{"compound": "Zr7N8", "space_group": "P-1", "system": "dilute Ru solute", "method": "PBEsol", "heat of solution of Ru on Zr's site [eV]": 1.17, "heat of solution of Ru on Zr's site at saturation [eV]": 1.17, "change of volume by one atom of Ru on Zr's site [Å³]": -4.8}